{"compound": "Sc6SnGeS4", "space_group": "C2/m", "method": "WC", "remark": "doubtful: it includes the strain energy of another functional's geometry", "E_form [eV atom⁻¹]": -1.62}
{"compound": "monoclinic BiInSb2Te6", "space_group": "Pm", "system": "two-dimensional crystal, 1 ML", "method": "SevenNet-0+D3(BJ) (machine-learned potential)", "E_form [eV atom⁻¹]": -0.13}
{"compound": "tetragonal BaSr2CaSb2O", "space_group": "I4mm", "method": "HSE06", "E_form [eV atom⁻¹]": -1.69}
{"compound": "VRu2Zn", "space_group": "Fm-3m", "method": "PBEsol", "E_form [eV atom⁻¹]": -0.20}